DFT results

r2SCAN+rVV10 predicts that an inhibitor layer of ethanol (bound by EtOH + OH* → C2H5O* + H2O) on amorphous Ta2O5 surface bearing 4.7 OH groups per nm² (1.27 nm² supercell, coverage of 0.8 molecules/nm²) (remark: one patch of a glass that a learned potential made; the slab has a lower form) has a ⟨d(O–Ta)⟩ for bonds to the surface of 1.86 Å, a mean Bader charge of the largest adsorbed fragment of a molecule of -0.52 e and a Δμ per cell vs. the uninhibited surface (positive for positive end outward) of 0.02 e Å.